- Al<sub>5</sub>PtV<sub>6</sub> [#71]: DFT-r2SCAN theoretical electronic band gap 0.00 eV
- Chevrel-phase Mo<sub>3</sub>S<sub>4</sub>: DFT-HSE06 theoretical electronic band gap 0.00 eV; vs measured: band gap = 0 eV (Mo6PbS8 type, a metal, no gap)
- Ga<sub>6</sub>Ni<sub>5</sub> [#71]: DFT-r2SCAN theoretical electronic band gap 0.00 eV
- Bi<sub>2</sub>Cs<sub>2</sub>S<sub>6</sub>U [#12]: DFT-HSE06 theoretical electronic band gap 2.70 eV
- S<sub>9</sub>Sb<sub>8</sub>Se<sub>3</sub> [#2]: DFT-HSE06 theoretical electronic band gap 1.68 eV
- Au2InAsSe4 [P1]: DFT-HSE06 theoretical electronic band gap 1.34 eV
- rutile F<sub>2</sub>Mn: GW (G0W0 from r2SCAN) theoretical electronic band gap 6.07 eV; vs measured: band gap = 9.0 eV (rutile)
- Ba<sub>8</sub>Cl<sub>4</sub>NP<sub>3</sub> [#166]: DFT-HSE06 theoretical electronic band gap 1.74 eV